Computed values

| compound | symmetry | method | result |
|---|---|---|---|
| Ho2HfS5 | #62 | r2SCAN | rms displacement of S along the a axis at 298 K 0.082 Å; √⟨u_b²⟩ of S at 298 K 0.079 Å; root-mean-square displacement of sulfur along the c axis at 298 K 0.077 Å |
| Ac2BiIrO8 | #2 | r2SCAN | rms displacement of Ir along the a axis at 298 K 0.071 Å; √⟨u_b²⟩ of Ir at 298 K 0.066 Å; root-mean-square displacement of iridium along the c axis at 298 K 0.056 Å; rms displacement of O along the a axis at 298 K 0.106 Å; √⟨u_b²⟩ of O at 298 K 0.097 Å; root-mean-square displacement of oxygen along the c axis at 298 K 0.085 Å |
| BaMgSbF | #129 | r2SCAN+rVV10 | root-mean-square displacement of barium along the c axis at 298 K 0.115 Å; 298 K rms displacement ⟨u_⊥c²⟩^(1/2) of barium atoms 0.098 Å; root-mean-square displacement of magnesium along the c axis at 298 K 0.121 Å; 298 K rms displacement ⟨u_⊥c²⟩^(1/2) of magnesium atoms 0.100 Å; root-mean-square displacement of antimony along the c axis at 298 K 0.104 Å; 298 K rms displacement ⟨u_⊥c²⟩^(1/2) of antimony atoms 0.094 Å |
| BaMg2(AsO4)2 | #148 | r2SCAN | root-mean-square displacement of barium along the c axis at 298 K 0.114 Å; 298 K rms displacement ⟨u_⊥c²⟩^(1/2) of barium atoms 0.104 Å; root-mean-square displacement of magnesium along the c axis at 298 K 0.096 Å; 298 K rms displacement ⟨u_⊥c²⟩^(1/2) of magnesium atoms 0.069 Å; root-mean-square displacement of arsenic along the c axis at 298 K 0.078 Å; 298 K rms displacement ⟨u_⊥c²⟩^(1/2) of arsenic atoms 0.064 Å |
| Ca2NiTe4O10Cl2 | #2 | r2SCAN+U | rms displacement of Ca along the a axis at 298 K 0.093 Å; √⟨u_b²⟩ of Ca at 298 K 0.097 Å; root-mean-square displacement of calcium along the c axis at 298 K 0.108 Å; rms displacement of Ni along the a axis at 298 K 0.079 Å; √⟨u_b²⟩ of Ni at 298 K 0.111 Å; root-mean-square displacement of nickel along the c axis at 298 K 0.086 Å |
| Sr4HfZr3O12 | #2 | r2SCAN | rms displacement of Sr along the a axis at 298 K 0.083 Å; √⟨u_b²⟩ of Sr at 298 K 0.089 Å; root-mean-square displacement of strontium along the c axis at 298 K 0.086 Å; rms displacement of Hf along the a axis at 298 K 0.056 Å; √⟨u_b²⟩ of Hf at 298 K 0.056 Å; root-mean-square displacement of hafnium along the c axis at 298 K 0.057 Å |
| Ga4BiAs3 | Amm2 | r2SCAN+rVV10 | rms displacement of As along the a axis at 298 K 0.091 Å; √⟨u_b²⟩ of As at 298 K 0.093 Å; root-mean-square displacement of arsenic along the c axis at 298 K 0.092 Å |
| BaVF7 | #11 | r2SCAN | rms displacement of F along the a axis at 298 K 0.145 Å; √⟨u_b²⟩ of F at 298 K 0.164 Å; root-mean-square displacement of fluorine along the c axis at 298 K 0.149 Å |
| Na4BiIn3S8 | #166 | r2SCAN | root-mean-square displacement of sodium along the c axis at 298 K 0.127 Å; 298 K rms displacement ⟨u_⊥c²⟩^(1/2) of sodium atoms 0.139 Å; root-mean-square displacement of bismuth along the c axis at 298 K 0.102 Å; 298 K rms displacement ⟨u_⊥c²⟩^(1/2) of bismuth atoms 0.086 Å; root-mean-square displacement of indium along the c axis at 298 K 0.109 Å; 298 K rms displacement ⟨u_⊥c²⟩^(1/2) of indium atoms 0.091 Å |
| Yb2AlSi2 | #127 | r2SCAN | root-mean-square displacement of ytterbium along the c axis at 298 K 0.072 Å; 298 K rms displacement ⟨u_⊥c²⟩^(1/2) of ytterbium atoms 0.077 Å; root-mean-square displacement of aluminum along the c axis at 298 K 0.107 Å; 298 K rms displacement ⟨u_⊥c²⟩^(1/2) of aluminum atoms 0.085 Å; root-mean-square displacement of silicon along the c axis at 298 K 0.076 Å; 298 K rms displacement ⟨u_⊥c²⟩^(1/2) of silicon atoms 0.077 Å |
| Sc3SbTe2 | #71 | r2SCAN+rVV10 | rms displacement of Te along the a axis at 298 K 0.093 Å; √⟨u_b²⟩ of Te at 298 K 0.091 Å; root-mean-square displacement of tellurium along the c axis at 298 K 0.091 Å |
| Tl2BeF4 | #62 | r2SCAN | rms displacement of Tl along the a axis at 298 K 0.175 Å; √⟨u_b²⟩ of Tl at 298 K 0.178 Å; root-mean-square displacement of thallium along the c axis at 298 K 0.185 Å; rms displacement of Be along the a axis at 298 K 0.145 Å; √⟨u_b²⟩ of Be at 298 K 0.140 Å; root-mean-square displacement of beryllium along the c axis at 298 K 0.150 Å |
| RbGaS2 | #15 | r2SCAN+rVV10 | rms displacement of S along the a axis at 298 K 0.122 Å; √⟨u_b²⟩ of S at 298 K 0.122 Å; root-mean-square displacement of sulfur along the c axis at 298 K 0.116 Å |
| Cd2P3Cl | #15 | r2SCAN | rms displacement of Cd along the a axis at 298 K 0.131 Å; √⟨u_b²⟩ of Cd at 298 K 0.134 Å; root-mean-square displacement of cadmium along the c axis at 298 K 0.125 Å; rms displacement of P along the a axis at 298 K 0.097 Å; √⟨u_b²⟩ of P at 298 K 0.095 Å; root-mean-square displacement of phosphorus along the c axis at 298 K 0.089 Å |
| Ca4BiPO | #107 | r2SCAN | root-mean-square displacement of calcium along the c axis at 298 K 0.108 Å; 298 K rms displacement ⟨u_⊥c²⟩^(1/2) of calcium atoms 0.113 Å; root-mean-square displacement of bismuth along the c axis at 298 K 0.081 Å; 298 K rms displacement ⟨u_⊥c²⟩^(1/2) of bismuth atoms 0.094 Å; root-mean-square displacement of phosphorus along the c axis at 298 K 0.087 Å; 298 K rms displacement ⟨u_⊥c²⟩^(1/2) of phosphorus atoms 0.103 Å |
| Na2SnTeO6 | P21/c | r2SCAN | rms displacement of Na along the a axis at 298 K 0.095 Å; √⟨u_b²⟩ of Na at 298 K 0.100 Å; root-mean-square displacement of sodium along the c axis at 298 K 0.101 Å; rms displacement of Sn along the a axis at 298 K 0.053 Å; √⟨u_b²⟩ of Sn at 298 K 0.052 Å; root-mean-square displacement of tin along the c axis at 298 K 0.053 Å |
| RbBe2P3O10 | #15 | r2SCAN | rms displacement of Rb along the a axis at 298 K 0.172 Å; √⟨u_b²⟩ of Rb at 298 K 0.126 Å; root-mean-square displacement of rubidium along the c axis at 298 K 0.178 Å; rms displacement of Be along the a axis at 298 K 0.096 Å; √⟨u_b²⟩ of Be at 298 K 0.092 Å; root-mean-square displacement of beryllium along the c axis at 298 K 0.094 Å |
| PbTaF7 | #11 | r2SCAN | rms displacement of Pb along the a axis at 298 K 0.120 Å; √⟨u_b²⟩ of Pb at 298 K 0.123 Å; root-mean-square displacement of lead along the c axis at 298 K 0.112 Å; rms displacement of Ta along the a axis at 298 K 0.085 Å; √⟨u_b²⟩ of Ta at 298 K 0.091 Å; root-mean-square displacement of tantalum along the c axis at 298 K 0.097 Å |
| Rb3MgH5 | #140 | r2SCAN | root-mean-square displacement of rubidium along the c axis at 298 K 0.171 Å; 298 K rms displacement ⟨u_⊥c²⟩^(1/2) of rubidium atoms 0.168 Å; root-mean-square displacement of magnesium along the c axis at 298 K 0.130 Å; 298 K rms displacement ⟨u_⊥c²⟩^(1/2) of magnesium atoms 0.153 Å; root-mean-square displacement of hydrogen along the c axis at 298 K 0.239 Å; 298 K rms displacement ⟨u_⊥c²⟩^(1/2) of hydrogen atoms 0.246 Å |
| Ti4GeSi3 | P21/m | r2SCAN | rms displacement of Ti along the a axis at 298 K 0.062 Å; √⟨u_b²⟩ of Ti at 298 K 0.065 Å; root-mean-square displacement of titanium along the c axis at 298 K 0.063 Å; rms displacement of Ge along the a axis at 298 K 0.063 Å; √⟨u_b²⟩ of Ge at 298 K 0.060 Å; root-mean-square displacement of germanium along the c axis at 298 K 0.066 Å |
| BiAl2Se4 | P4/nnc | r2SCAN+rVV10 | root-mean-square displacement of bismuth along the c axis at 298 K 0.109 Å; 298 K rms displacement ⟨u_⊥c²⟩^(1/2) of bismuth atoms 0.117 Å; root-mean-square displacement of aluminum along the c axis at 298 K 0.088 Å; 298 K rms displacement ⟨u_⊥c²⟩^(1/2) of aluminum atoms 0.118 Å; root-mean-square displacement of selenium along the c axis at 298 K 0.102 Å; 298 K rms displacement ⟨u_⊥c²⟩^(1/2) of selenium atoms 0.112 Å |
| Sr2NdSbO6 | #14 | r2SCAN | rms displacement of Sb along the a axis at 298 K 0.055 Å; √⟨u_b²⟩ of Sb at 298 K 0.054 Å; root-mean-square displacement of antimony along the c axis at 298 K 0.054 Å; rms displacement of O along the a axis at 298 K 0.092 Å; √⟨u_b²⟩ of O at 298 K 0.094 Å; root-mean-square displacement of oxygen along the c axis at 298 K 0.094 Å |
| YbGa2 | #194 | r2SCAN | root-mean-square displacement of ytterbium along the c axis at 298 K 0.085 Å; 298 K rms displacement ⟨u_⊥c²⟩^(1/2) of ytterbium atoms 0.091 Å; root-mean-square displacement of gallium along the c axis at 298 K 0.107 Å; 298 K rms displacement ⟨u_⊥c²⟩^(1/2) of gallium atoms 0.082 Å |
| Sm2ReO5 | #85 | r2SCAN | root-mean-square displacement of samarium along the c axis at 298 K 0.067 Å; 298 K rms displacement ⟨u_⊥c²⟩^(1/2) of samarium atoms 0.066 Å; root-mean-square displacement of rhenium along the c axis at 298 K 0.054 Å; 298 K rms displacement ⟨u_⊥c²⟩^(1/2) of rhenium atoms 0.060 Å; root-mean-square displacement of oxygen along the c axis at 298 K 0.087 Å; 298 K rms displacement ⟨u_⊥c²⟩^(1/2) of oxygen atoms 0.077 Å |
| Sr2Si2O5(OH)2·H2O | #43 | r2SCAN | rms displacement of Si along the a axis at 298 K 0.077 Å; √⟨u_b²⟩ of Si at 298 K 0.077 Å; root-mean-square displacement of silicon along the c axis at 298 K 0.079 Å; rms displacement of O along the a axis at 298 K 0.110 Å; √⟨u_b²⟩ of O at 298 K 0.104 Å; root-mean-square displacement of oxygen along the c axis at 298 K 0.098 Å |
| Sc3AlO6 | #36 | r2SCAN | rms displacement of Sc along the a axis at 298 K 0.064 Å; √⟨u_b²⟩ of Sc at 298 K 0.069 Å; root-mean-square displacement of scandium along the c axis at 298 K 0.063 Å; rms displacement of Al along the a axis at 298 K 0.072 Å; √⟨u_b²⟩ of Al at 298 K 0.064 Å; root-mean-square displacement of aluminum along the c axis at 298 K 0.055 Å |
| BaRh2Ge4S6 | Pbca | r2SCAN | rms displacement of Ba along the a axis at 298 K 0.100 Å; √⟨u_b²⟩ of Ba at 298 K 0.108 Å; root-mean-square displacement of barium along the c axis at 298 K 0.103 Å; rms displacement of Rh along the a axis at 298 K 0.060 Å; √⟨u_b²⟩ of Rh at 298 K 0.060 Å; root-mean-square displacement of rhodium along the c axis at 298 K 0.061 Å |
| CaO3 | #41 | r2SCAN | rms displacement of Ca along the a axis at 298 K 0.106 Å; √⟨u_b²⟩ of Ca at 298 K 0.097 Å; root-mean-square displacement of calcium along the c axis at 298 K 0.093 Å; rms displacement of O along the a axis at 298 K 0.123 Å; √⟨u_b²⟩ of O at 298 K 0.107 Å; root-mean-square displacement of oxygen along the c axis at 298 K 0.104 Å |
| Mn2Hf3S8 | #12 | r2SCAN | rms displacement of S along the a axis at 298 K 0.099 Å; √⟨u_b²⟩ of S at 298 K 0.097 Å; root-mean-square displacement of sulfur along the c axis at 298 K 0.096 Å |
| LiP | #14 | r2SCAN | rms displacement of Li along the a axis at 298 K 0.157 Å; √⟨u_b²⟩ of Li at 298 K 0.129 Å; root-mean-square displacement of lithium along the c axis at 298 K 0.167 Å; rms displacement of P along the a axis at 298 K 0.101 Å; √⟨u_b²⟩ of P at 298 K 0.098 Å; root-mean-square displacement of phosphorus along the c axis at 298 K 0.102 Å |
| InGa2CrS6 | C2/c | r2SCAN | rms displacement of In along the a axis at 298 K 0.110 Å; √⟨u_b²⟩ of In at 298 K 0.096 Å; root-mean-square displacement of indium along the c axis at 298 K 0.092 Å; rms displacement of Ga along the a axis at 298 K 0.091 Å; √⟨u_b²⟩ of Ga at 298 K 0.091 Å; root-mean-square displacement of gallium along the c axis at 298 K 0.091 Å |
| MgHgO2 | #15 | r2SCAN | rms displacement of O along the a axis at 298 K 0.079 Å; √⟨u_b²⟩ of O at 298 K 0.085 Å; root-mean-square displacement of oxygen along the c axis at 298 K 0.091 Å |